DFT (PBEsol) run on (100) B19 TiAu surface in Pmma, 9.2-Å-thick slab finished: workfunction = 4.54 eV
DFT (PBEsol) run on (100) tetragonal Ti₆RuFe surface in I4/mmm, 10.6-Å-thick slab finished: workfunction = 4.22 eV